Computed values

Within r2SCAN+rVV10, BeSnSb2 (space group I-42d, No. 122) (at 600 K) is found to have a lattice thermal conductivity κL of an individual 100 nm crystallite along the a axis of 3.8 W/(m K), a phonon thermal conductivity in the b direction inside one 100 nm grain of 3.8 W/(m K) and a lattice thermal conductivity κL of an individual 100 nm crystallite along the c axis of 3.1 W/(m K).
NiPtS4 (space group P2/m, No. 10) (at 300 K) was studied in r2SCAN+rVV10, where its lattice thermal conductivity κL of an individual 100 nm crystallite along the a axis equals 24 W/(m K), its phonon thermal conductivity in the b direction inside one 100 nm grain equals 37 W/(m K) and its lattice thermal conductivity κL of an individual 100 nm crystallite along the c axis equals 3.5 W/(m K).